First-principles data

an O vacancy near the interface of amorphous HfO2 on amorphous InGaZnO4, 0.1 Å into the amorphous InGaZnO4 from interface 2, total charge 0, reaction: the O vacancy + H2 → 2 H on its cations; r2SCAN+rVV10 + transition-state theory with a kT/h prefactor (remark: one path at one site in one model; not checked against measurements); decadic logarithm of the ZPVE-corrected rate constant of the reverse reaction in s⁻¹ at 125 °C 8.4; decadic logarithm of the ZPVE-corrected rate constant of the reverse reaction in s⁻¹ at 400 °C 10.5
TaF$_{5}$/TiN(100) adsorption system with a bare substrate, coverage 0.86 per nm², intact; r2SCAN+rVV10; substrate deformation energy E$_{def}$,sub 0.48 eV; distortion energy of the adsorbate, E$_{dist}$,ads 1.77 eV; adsorbate-surface interaction energy E$_{int}$ at the adsorbed geometry -6.11 eV; nonlocal dispersion component of E$_{ads}$ -0.49 eV; ZPE change on adsorption 0.02 eV; highest-frequency harmonic mode of the adsorbate 648 1/cm
CH$_{3}$NC(CH$_{2}$)NCH$_{2}$* → CH$_{3}$NC(CH$_{2}$)NCH* + H* on Ru(10-11); optB88-vdW//rev-vdW-DF2 (remark: not checked against measurements); reaction energy E$_{rxn}$, non-interacting separate adsorbates -0.18 eV
Ti at the Σ3 (112)[1-10] symmetric tilt grain boundary in fcc Al, substituting for Al, 5.12 solute atoms per nm²; LAK + Landauer transport (remark: the same calculation in r2SCAN missed its lab check on pure metals' clean boundaries; the solute changed the boundary's structure; may not be converged); additional specific resistance due to the solute 0.577 fΩ m²; areal resistance 0.927 fΩ m²; mean reflection coefficient for electrons 56.2 %; Landauer conductance per unit area 0.6064 ×10¹⁵ S/m²
180° domain boundary on (11-20) in wurtzite Al$_{0.667}$Mg$_{0.167}$Ti$_{0.167}$N, the armchair inversion boundary, one random arrangement of 240 sites; PBEsol on r2SCAN+rVV10 geometries (remark: not checked against measurements); γ$_{DW}$ 239 mJ/m²; mean barrier for uniform one-step translation of the domain wall without kinks or nuclei 146 mJ/m²
reaction 1/2 [RuF5]2(g) + 9/8 Si2H6(g) → RuSi(s) + 5/4 SiF4(g) + 27/8 H2(g); ωB97M-V with measured sublimation enthalpies and rev-vdW-DF2's formation energy of the solid (remark: this method missed its lab check); ΔH$_{rxn}$(298 K) -13.11 eV
the aqueous oxidation of the Si-Si bond of Si(OSiH3)(SiH3)2-SiH3 (a cluster model of silicon under its native oxide) by HO2⁻, 3 further explicit waters, etchant at 1 mol/L, multistep oxidation; r2SCAN-D4/SMD//B3LYP-D4 (remark: this method missed its lab check; rough, as its top isn't a saddle); activation free energy at 25 °C (largest rise from the reactants or any earlier minimum) 21.8 kJ mol⁻¹; log10(k$_{Eyring}$/s⁻¹) per bond at 25 °C with 1 mol/L etchant 9.0
nitrided SiO2 on the polar faces of 4H-SiC, O atom (bonded to 1 H at 1.03 Å, 1 C at 1.57 Å and 1 Si at 1.79 Å; bonded to the added H; 0.7 Å into the amorphous SiO2 from the interface at the C face (000-1) of 4H-SiC) at interstitial H (charge +1; 0.8 Å into the amorphous SiO2 from the interface at the C face (000-1) of 4H-SiC) in a stack; PBEsol ΔSCF on HSE06 geometries (remark: atoms' shifts narrowly missed their lab check; one small model of the interface); O 1s core-level shift relative to the same atom in the defect-free structure 2.60 eV; O 1s core-level shift in the initial-state approximation, with respect to the same atom in the absence of the defect 2.74 eV; contribution of final-state screening to the oxygen 1s XPS shift compared with the same atom without the defect -0.14 eV
BiCl$_{2}$⁻ + Cl dissociation channel of electron attachment to an isolated BiCl$_{3}$ molecule; PBE0-D3(BJ)//ωB97X-D3(BJ) (remark: not checked against measurements); thermodynamic threshold energy at 0 K 0.73 eV
gaseous MoO2(NH2)2, name: diamidodioxomolybdenum; B2GP-PLYP-D3(BJ)//ωB97X-D3(BJ) (remark: not checked against measurements); adiabatic ionisation energy 9.44 eV; adiabatic electron affinity (EA_a) 0.86 eV; negative-ion vertical detachment energy 1.86 eV
gas-phase electron-impact dissociative ionization e + IrOBr → IrBr⁺ + O + 2e; CCSD(T)//ωB97X-D3(BJ) (remark: not checked against measurements; some of this molecule's thresholds have a large triples correction; spin-contaminated); thermodynamic threshold energy at 0 K 14.15 eV
a-Ta$_{2}$O$_{5}$ with a surface OH coverage of 4.7 per nm², bis(ethylcyclopentadienyl)ruthenium adsorbed on a full inhibitor layer of trimethoxy(propyl)silane (bound by Si(nPr)(OMe)3 + H* → SiC5H13O2* + CH4O; 1.6 per nm²), less one molecule per cell,, 1.27 nm² cell; r2SCAN+rVV10 (remark: one patch of a glass that a learned potential made; the slab has a lower form); shortest distance from the molecule's C to the surface's H 2.12 angstrom; precursor Ru height above the top non-hydrogen atom of the undisturbed layer 1.8 angstrom; Q$_{Bader}$(adsorbate) 0.07 e